Simulation summary

1. Mg5STe4 (space group I-4m2), (100) surface, 9.0 Å film: DFT (r2SCAN) mean nearest-neighbour distance 2.645 angstrom, film thickness (nucleus to nucleus) 7.939 angstrom, shortest interatomic distance d_min 2.410 angstrom
2. MgZr2In (space group I4/mmm), (100) surface, 8.7 Å film: DFT (r2SCAN) mean nearest-neighbour distance 3.052 angstrom, film thickness (nucleus to nucleus) 6.652 angstrom, shortest interatomic distance d_min 3.014 angstrom
3. SnTe2 (space group R-3m), sheet, 2 layers: rev-vdW-DF2 mean nearest-neighbour distance 3.023 angstrom, vertical height h between the lowest and highest atoms 21.26 angstrom, mean interlayer spacing ⟨d⟩ 11.97 angstrom
4. Cu₂CdGeS₃Te (space group Cm), (010) face, 11.9 Å film: hybrid DFT (HSE06) mean nearest-neighbour distance 2.312 angstrom, film thickness (nucleus to nucleus) 11.79 angstrom, shortest interatomic distance d_min 2.138 angstrom
5. Mg₃Pt₇, (100) thin film, about 14 Å thick ({110} on the underlying cubic axes), with Zn for the outermost Mg: DFT (PBEsol) mean nearest-neighbour distance 2.665 angstrom, vertical height h between the lowest and highest atoms 12.19 angstrom, distance from a substituted site to the nearest host atom in the film 2.635 angstrom
6. Hf₂Pt₃ (space group I4/mmm), (001) face, 14.6 Å film: DFT (r2SCAN) mean nearest-neighbour distance 2.764 angstrom, film thickness (nucleus to nucleus) 13.07 angstrom, shortest interatomic distance d_min 2.731 angstrom
7. ZnGePAs (space group Cc), (010) face, 11.8 Å film: hybrid DFT (HSE06) mean nearest-neighbour distance 2.347 angstrom, film thickness (nucleus to nucleus) 10.58 angstrom, shortest interatomic distance d_min 2.213 angstrom
8. Ca₄Au₂Ge (space group R3̄m), (101̄1) face, 8.6 Å film: DFT (r2SCAN) mean nearest-neighbour distance 2.963 angstrom, film thickness (nucleus to nucleus) 7.380 angstrom, shortest interatomic distance d_min 2.898 angstrom
9. Mn₂Al₃Si₂ (space group Cm), (010) face, 7.5 Å film: DFT (PBEsol) mean nearest-neighbour distance 2.420 angstrom, film thickness (nucleus to nucleus) 6.813 angstrom, shortest interatomic distance d_min 2.334 angstrom
10. NiCuAl (space group Cmcm), (001) face, 3.8 Å film: DFT (r2SCAN) mean nearest-neighbour distance 2.422 angstrom, film thickness (nucleus to nucleus) 2.016 angstrom, shortest interatomic distance d_min 2.410 angstrom
11. Ge6TeSe5 (space group Cm), (010) surface, 5.9 Å film: DFT (r2SCAN) mean nearest-neighbour distance 2.440 angstrom, film thickness (nucleus to nucleus) 3.818 angstrom, shortest interatomic distance d_min 2.320 angstrom
12. Ta₅Mo₃ (space group P4/mmm), (110) face, 6.8 Å film: DFT (r2SCAN) mean nearest-neighbour distance 2.714 angstrom, film thickness (nucleus to nucleus) 4.490 angstrom, shortest interatomic distance d_min 2.690 angstrom
13. Rb₂In₂As₂O (space group C2/m), (010) face, 6.4 Å film: hybrid DFT (HSE06) mean nearest-neighbour distance 2.471 angstrom, film thickness (nucleus to nucleus) 4.800 angstrom, shortest interatomic distance d_min 2.007 angstrom
14. La2NSeF (space group C2/m), (110) surface, 15.1 Å film: hybrid DFT (HSE06) mean nearest-neighbour distance 2.452 angstrom, film thickness (nucleus to nucleus) 14.47 angstrom, shortest interatomic distance d_min 2.091 angstrom
15. Pb2FeBiO6 (space group C2/m), (010) surface, 8.5 Å film: DFT (r2SCAN) (remark: not the ground state) mean nearest-neighbour distance 2.035 angstrom, film thickness (nucleus to nucleus) 8.034 angstrom, shortest interatomic distance d_min 1.686 angstrom
16. Mn₃Co₂, (001) thin film, about 9 Å thick ({11-21} on the underlying hexagonal axes), with Ni for the outermost Co: DFT (PBEsol) (remark: doubtful) mean nearest-neighbour distance 2.321 angstrom, vertical height h between the lowest and highest atoms 8.094 angstrom, distance from a substituted site to the nearest host atom in the film 2.263 angstrom
17. ZnO (zinc monoxide) (space group R3m), (112̄0) face, 9.7 Å film: hybrid DFT (HSE06) mean nearest-neighbour distance 1.926 angstrom, film thickness (nucleus to nucleus) 8.101 angstrom, shortest interatomic distance d_min 1.854 angstrom
18. RbPdF₆ (space group R3̄m), (112̄0) face, 7.7 Å film: DFT (r2SCAN) mean nearest-neighbour distance 2.002 angstrom, film thickness (nucleus to nucleus) 6.467 angstrom, shortest interatomic distance d_min 1.869 angstrom
19. Ag₂ClBr (space group I4̄2d), (110) face, 6.4 Å film: DFT (r2SCAN) mean nearest-neighbour distance 2.554 angstrom, film thickness (nucleus to nucleus) 4.997 angstrom, shortest interatomic distance d_min 2.504 angstrom
20. NbPt (space group Pmma), (100) face, 9.2 Å film: DFT (r2SCAN) mean nearest-neighbour distance 2.730 angstrom, film thickness (nucleus to nucleus) 7.024 angstrom, shortest interatomic distance d_min 2.705 angstrom
21. Ba₂CuO₄ (space group I4/mmm), (001) face, 12.8 Å film: DFT (r2SCAN) mean nearest-neighbour distance 2.157 angstrom, film thickness (nucleus to nucleus) 10.22 angstrom, shortest interatomic distance d_min 1.884 angstrom
22. TaPtCuZn (space group F-43m), (110) surface, 13.0 Å film: DFT (r2SCAN) mean nearest-neighbour distance 2.567 angstrom, film thickness (nucleus to nucleus) 12.01 angstrom, shortest interatomic distance d_min 2.480 angstrom
23. VNi₃ (space group P6₃/mmc), (101̄0) face, 8.5 Å film: DFT (r2SCAN) mean nearest-neighbour distance 2.392 angstrom, film thickness (nucleus to nucleus) 6.836 angstrom, shortest interatomic distance d_min 2.360 angstrom
24. GeC (germanium carbide) (space group P2/m), 2D slab, 3 layers: rVV10 mean nearest-neighbour distance 1.678 angstrom, vertical height h between the lowest and highest atoms 16.10 angstrom, mean interlayer spacing ⟨d⟩ 6.340 angstrom
25. MnCoB2 (space group Pmc21), (010) surface, 11.9 Å film: DFT (r2SCAN) mean nearest-neighbour distance 1.929 angstrom, film thickness (nucleus to nucleus) 10.98 angstrom, shortest interatomic distance d_min 1.624 angstrom
26. Ti₂WB₂ (space group P4/mbm), (100) face, 9.0 Å film: DFT (r2SCAN) mean nearest-neighbour distance 2.107 angstrom, film thickness (nucleus to nucleus) 7.926 angstrom, shortest interatomic distance d_min 1.738 angstrom
27. LiSn₃BiTe₅ (space group R3m), (112̄0) face, 4.4 Å film: hybrid DFT (HSE06) mean nearest-neighbour distance 2.865 angstrom, film thickness (nucleus to nucleus) 2.151 angstrom, shortest interatomic distance d_min 2.808 angstrom
28. Au2Zn2In (space group P4/mbm), (100) surface, 7.8 Å film: DFT (r2SCAN) mean nearest-neighbour distance 2.687 angstrom, film thickness (nucleus to nucleus) 6.237 angstrom, shortest interatomic distance d_min 2.590 angstrom
29. Co2AlSi (space group Fm-3m), (110) surface, 5.9 Å film: DFT (PBEsol) mean nearest-neighbour distance 2.362 angstrom, film thickness (nucleus to nucleus) 4.450 angstrom, shortest interatomic distance d_min 2.312 angstrom
30. Y2AuP2O (space group C2/m), (110) surface, 11.5 Å film: DFT (r2SCAN) mean nearest-neighbour distance 2.266 angstrom, film thickness (nucleus to nucleus) 10.38 angstrom, shortest interatomic distance d_min 2.082 angstrom
31. Sr₅Si₄, (010) thin film, about 7 Å thick, with La for the outermost Sr: DFT (PBEsol) mean nearest-neighbour distance 2.804 angstrom, vertical height h between the lowest and highest atoms 4.723 angstrom, distance from a substituted site to the nearest host atom in the film 2.972 angstrom
32. Ir7Rh3 (space group C2/m), (010) surface, 5.7 Å film: DFT (r2SCAN) mean nearest-neighbour distance 2.636 angstrom, film thickness (nucleus to nucleus) 3.694 angstrom, shortest interatomic distance d_min 2.626 angstrom